Computed values

Q: What does PBE0-D3(BJ)//ωB97X-D3(BJ) give for the gas-phase dissociation BMeCl2 → BCl2 + CH3 (remark: not checked against measurements)?
A: The dissociation energy at 0 K is 4.41 eV.

Q: What does r²SCAN-D4//ωB97X-D3(BJ) give for the gas-phase dissociation WF6(NMe3) → WF6 + NMe3 (remark: not checked against measurements)?
A: The dissociation energy at 0 K is 0.48 eV.

Q: What does ωB97M-V//ωB97X-D3(BJ) give for the gas-phase dissociation 4-FC6H4NH2 → C6H5FN (SMILES [NH]c1ccc(F)cc1) + H (parent molecule: 4-fluoroaniline) (remark: not checked against measurements)?
A: The dissociation energy at 0 K is 3.83 eV.

Task: estimate the B2GP-PLYP-D3(BJ)//ωB97X-D3(BJ) result for the gas-phase dissociation CdMe2 → CdMe + CH3 (remark: not checked against measurements).
Answer: dissociation energy at 0 K 2.60 eV

Q: What does CCSD(T)//ωB97X-D3(BJ) give for the gas-phase dissociation InH2(tBu) → InH(tBu) + H (remark: not checked against measurements)?
A: The dissociation energy at 0 K is 2.95 eV.

Task: estimate the B2GP-PLYP-D3(BJ)//ωB97X-D3(BJ) result for the gas-phase dissociation InBr3(PMe3) → InBr2(PMe3) + Br (remark: not checked against measurements).
Answer: dissociation energy at 0 K 3.54 eV

Task: estimate the r²SCAN-D4//ωB97X-D3(BJ) result for the gas-phase dissociation Hf(MeCp)2Me → Hf(MeCp)Me + MeCp (remark: not checked against measurements).
Answer: dissociation energy at 0 K 4.62 eV

Task: estimate the CCSD(T)//ωB97X-D3(BJ) result for the gas-phase dissociation TeOBr → TeBr + O (remark: not checked against measurements).
Answer: dissociation energy at 0 K 3.55 eV

Q: What does ωB97M-V//ωB97X-D3(BJ) give for the gas-phase dissociation Zr(CF3)(OMe)3 → Zr(CF3)(OMe)2 + OCH3 (remark: not checked against measurements)?
A: The dissociation energy at 0 K is 4.87 eV.

Q: What does r²SCAN-D4//ωB97X-D3(BJ) give for the gas-phase dissociation Ta(NMe2) → Ta + NMe2 (remark: not checked against measurements; an atom's spin-orbit lowering may be too small)?
A: The dissociation energy at 0 K is 3.70 eV.

Task: estimate the ωB97M-V//ωB97X-D3(BJ) result for the gas-phase dissociation Ru(allyl)I(CO) → Ru(allyl)(CO) + I (remark: not checked against measurements).
Answer: dissociation energy at 0 K 2.70 eV

Task: estimate the CCSD(T)//ωB97X-D3(BJ) result for the unimolecular gas-phase decomposition of Pt(PF₃) to Pt + PF₃ (remark: not checked against measurements; includes a large, rough spin-orbit shift; a ground state's spin is unsure).
Answer: dissociation energy at 0 K 3.02 eV

Task: estimate the r²SCAN-D4//ωB97X-D3(BJ) result for the gas-phase dissociation GeMe3(NEtMe) → GeMe3 + NEtMe (remark: not checked against measurements).
Answer: dissociation energy at 0 K 2.89 eV

Q: What does B2GP-PLYP-D3(BJ)//ωB97X-D3(BJ) give for bond scission in a free WF₃(OH) molecule to form WF₃ and OH (remark: not checked against measurements; a ground state's spin is unsure)?
A: The dissociation energy at 0 K is 4.65 eV.

Task: estimate the r²SCAN-D4//ωB97X-D3(BJ) result for bond scission in a free TiH₃(SH) molecule to form TiH₃ and SH (remark: not checked against measurements).
Answer: dissociation energy at 0 K 3.45 eV

Task: estimate the CCSD(T)//ωB97X-D3(BJ) result for bond scission in a free LaCl₃(AsH₃) molecule to form LaCl₃ and AsH₃ (remark: not checked against measurements).
Answer: dissociation energy at 0 K 0.56 eV

Q: What does CCSD(T)//ωB97X-D3(BJ) give for the gas-phase dissociation SnHEt2 → SnEt2 + H (remark: not checked against measurements)?
A: The dissociation energy at 0 K is 1.97 eV.

Q: What does CCSD(T)//ωB97X-D3(BJ) give for BOF → BF + O (gas phase) (remark: not checked against measurements)?
A: The dissociation energy at 0 K is 7.28 eV.

Task: estimate the PBE0-D3(BJ)//ωB97X-D3(BJ) result for the gas-phase dissociation SiH2(NEtMe) → SiH2 + NEtMe (remark: not checked against measurements).
Answer: dissociation energy at 0 K 3.04 eV

Q: What does r²SCAN-D4//ωB97X-D3(BJ) give for the gas-phase dissociation Ti(tBu)Cl3 → Ti(tBu)Cl2 + Cl (remark: not checked against measurements)?
A: The dissociation energy at 0 K is 4.57 eV.

Q: What does ωB97M-V//ωB97X-D3(BJ) give for the gas-phase dissociation IrCp(CO)(PF3) → IrCp(CO) + PF3 (remark: not checked against measurements; a ground state's spin is unsure)?
A: The dissociation energy at 0 K is 2.91 eV.

Task: estimate the ωB97M-V//ωB97X-D3(BJ) result for the gas-phase dissociation As(NH2)3 → As(NH2)2 + NH2 (remark: not checked against measurements).
Answer: dissociation energy at 0 K 2.99 eV

Task: estimate the r²SCAN-D4//ωB97X-D3(BJ) result for the gas-phase dissociation AlCl3(PMe3) → AlCl2(PMe3) + Cl (remark: not checked against measurements).
Answer: dissociation energy at 0 K 5.19 eV

Q: What does r²SCAN-D4//ωB97X-D3(BJ) give for the gas-phase dissociation NH2OH → NH2 + OH (parent molecule: hydroxylamine) (remark: not checked against measurements)?
A: The dissociation energy at 0 K is 2.43 eV.

Q: What does ωB97M-V//ωB97X-D3(BJ) give for the gas-phase dissociation Si(nPr)(OMe) → Si(OMe) + nPr (remark: not checked against measurements)?
A: The dissociation energy at 0 K is 3.03 eV.

Task: estimate the PBE0-D3(BJ)//ωB97X-D3(BJ) result for the gas-phase dissociation Et2S → CH3CHSCH2CH3 + H (parent molecule: diethyl sulfide) (remark: not checked against measurements).
Answer: dissociation energy at 0 K 3.72 eV

Q: What does r²SCAN-D4//ωB97X-D3(BJ) give for AlH₂(OH₂) → AlH(OH₂) + H (gas phase) (remark: not checked against measurements; a structure keeps a stray imaginary mode)?
A: The dissociation energy at 0 K is 2.54 eV.

Q: What does PBE0-D3(BJ)//ωB97X-D3(BJ) give for COS → CO + S (gas phase) (remark: not checked against measurements)?
A: The dissociation energy at 0 K is 3.50 eV.

Task: estimate the CCSD(T)//ωB97X-D3(BJ) result for the gas-phase dissociation Sn(OEt) → Sn + OEt (remark: not checked against measurements; an atom's spin-orbit lowering may be too small; a structure keeps a stray imaginary mode).
Answer: dissociation energy at 0 K 3.19 eV

Task: estimate the ωB97M-V//ωB97X-D3(BJ) result for the gas-phase dissociation GaH3(thf) → GaH2(thf) + H (thf: tetrahydrofuran) (remark: not checked against measurements).
Answer: dissociation energy at 0 K 3.53 eV

Task: estimate the ωB97M-V//ωB97X-D3(BJ) result for the Nb + Cl dissociation channel of the isolated NbCl molecule (remark: not checked against measurements).
Answer: dissociation energy at 0 K 4.53 eV

Task: estimate the r²SCAN-D4//ωB97X-D3(BJ) result for the gas-phase dissociation Si(NHMe) → Si + NHMe (remark: not checked against measurements).
Answer: dissociation energy at 0 K 4.05 eV